formula & symmetry & case & theory & remark & result & measured \\
\hline
Zr2TiRh3 & Immm & - & r2SCAN meta-GGA & - & shear modulus G 64 GPa; modulus of elasticity in tension 171 GPa & - \\
Ti6AlSb & Pm-3 & - & r2SCAN meta-GGA & - & total magnetic moment per atom 0.88 μ_B/atom & - \\
RbSb2Se4 & P-1 & - & r2SCAN+rVV10 & - & calculated density 5.12 g/cm^3; formation energy ΔE$_{cp}$ relative to the most competing phases -15 meV per atom; atomisation energy per atom 3.05 eV atom⁻¹ & - \\
orthorhombic LiGeAsTe & Pca2$_1$ & - & r2SCAN meta-GGA & - & r2SCAN electronic dielectric constant 8.91 & - \\
Y5Sn4 & Cmce & - & r2SCAN meta-GGA & - & total magnetic moment per atom 0.00 μ_B/atom & - \\
orthorhombic Na$_3$Au$_2$Bi$_3$ & Cmcm & - & HSE06 with spin-orbit coupling & - & theoretical energy band gap 0.00 eV & - \\
monoclinic Na$_4$Ti$_5$O$_{12}$ & Cm & neutral titanium-site vacancy & r2SCAN meta-GGA & - & change in total supercell magnetisation on introducing a vacancy 0.00 Bohr magnetons & - \\
hexagonal Sc$_4$TaN$_5$ (10-13) & P6$_3$/mmc & - & r2SCAN+rVV10 & - & specific surface energy 3.02 J/m^2 & - \\
monoclinic Zn$_4$V$_2$O$_9$ & P2$_1$ & substitutional silver on the zinc site & the study of a defect (r2SCAN, against HSE06's band edges) & - & defect formation energy for a midgap Fermi level, minimized over the allowed atomic chemical potentials 1.20 eV & - \\
Mg3CdO4 & Pmn21 & neutral O vacancy & HSE06 hybrid DFT & - & change in total supercell magnetisation on introducing a vacancy 0.00 Bohr magnetons & - \\
orthorhombic molybdenum nickel boride (010) & - & spin-unpolarized & r2SCAN meta-GGA & - & specific surface energy 3.19 J/m^2 & - \\
orthorhombic Y$_2$GaSbO$_7$ (011) & Imma & - & r2SCAN meta-GGA & may be polar & specific surface energy 1.34 J/m^2 & - \\
SrAu2O4 & I41/a & - & r2SCAN meta-GGA & - & total (electronic + ionic) dielectric constant 9.6 & - \\
hexagonal SrLaGa$_4$ (11-24) & P6/mmm & - & r2SCAN meta-GGA & - & specific surface energy 1.07 J/m^2 & - \\
sulvanite Cu$_3$NbTe$_4$ & P-43m & - & HSE06 hybrid DFT & - & theoretical energy band gap 1.57 eV & - \\
tetragonal palladium(II) selenide (121) & P4$_2$/m & - & r2SCAN+rVV10 & - & specific surface energy 0.93 J/m^2 & - \\
triclinic LiGaMo$_2$O$_8$ & P-1 & - & r2SCAN meta-GGA & - & calculated density 4.21 g/cm^3; formation energy ΔE$_{cp}$ relative to the most competing phases -5 meV per atom; atomisation energy per atom 5.36 eV atom⁻¹ & LiGaMo2O8 (phase not stated): density 4.13 g/cm³ (single crystal) \\
NdCo2As2 & I4/mmm & - & r2SCAN meta-GGA & 4f moments left out; the magnetic order is undecided & largest local moment 0.98 Bohr magnetons; volume magnetization μ$_{0M}$ 0.26 T; absolute spin polarisation at the Fermi level 2 %; E(lowest non-FM order) − E(FM) 0.0 meV per magnetic atom & - \\
cubic TaRu$_3$ (111) & Pm-3m & - & RPA, on RPBE's structures & - & H adsorption energy (RPA) -0.76 eV & - \\
hexagonal ErIrSn & P-62m & - & r2SCAN meta-GGA & - & mean atomic volume 20.6 Å³/atom & - \\
MnPd4 & I4/m & (121) surface & r2SCAN meta-GGA & on (121), S next to Mn and Pd, H to Pd, at a higher saddle than the lowest, with the bond at 1.68 Å & transition-state (TS) energy for H$_2$S splitting at the r2SCAN level -0.516 eV & - \\
tetragonal NdMg$_{12}$ (100) & I4/mmm & - & r2SCAN meta-GGA & on the NdMg4 side of (100), next to Nd & dissociation barrier of adsorbed H$_2$ (r2SCAN) 0.24 eV; dissociative adsorption barrier of gas-phase H$_2$ (r2SCAN) 0.017 eV; transition-state (TS) energy for H$_2$ splitting at the r2SCAN level 0.02 eV & - \\
hexagonal Hf$_5$NiSn$_3$ (21-30) & P6$_3$/mcm & spin-unpolarized & r2SCAN meta-GGA & - & WF 4.26 eV & - \\
monoclinic Rb$_2$TiSi$_6$O$_{15}$ (001) & Cc & - & r2SCAN meta-GGA & - & specific surface energy 1.15 J/m^2 & - \\
wurtzite indium nitride & - & spin-unpolarized & r2SCAN meta-GGA & - & calculated density 6.86 g/cm^3; atomisation energy per atom 3.69 eV atom⁻¹ & InN (P63mc): density 6.9 g/cm³, cohesive energy 3.86 eV per atom (heats of formation) \\
hexagonal La$_3$MgBi$_5$ & P6$_3$/mcm & - & r2SCAN+rVV10 & - & lowest formation energy of an A$_B$ + B$_A$ antisite defect pair 1.29 eV & - \\
orthorhombic Sc$_2$Ni$_3$P$_4$ (131) & Cmce & spin-unpolarized & r2SCAN meta-GGA & - & specific surface energy 0.97 J/m^2 & - \\
rhombohedral Ca$_2$Rh$_3$Zn & R-3m & - & r2SCAN meta-GGA & - & shear modulus G 43 GPa; modulus of elasticity in tension 116 GPa & - \\
triclinic HfMnSi$_2$ & P1 & spin-unpolarized & r2SCAN meta-GGA & - & mean atomic volume 14.0 Å³/atom & - \\
RbPbBr3 & Pnma & (101) surface & r2SCAN+rVV10 & - & ionisation energy 6.50 eV & - \\
orthorhombic Ba$_2$YGaTe$_5$ & Cmc2$_1$ & - & HSE06 with spin-orbit coupling where it matters, at 300 K & - & hole density-of-states effective mass (HSE06) 0.50 m_e & - \\
In2SnTe & I-42d & - & r2SCANh & - & formation energy per atom -0.26 eV atom⁻¹ & - \\